Compound & Space group & Theory & ΔHf [eV atom⁻¹] & expt. \\
\hline
NaFeO2 & #198 & HSE06 hybrid DFT & -1.69 & NaFeO2 (phase not stated): formation enthalpy = -706.1 kJ/mol (298.15 K) \\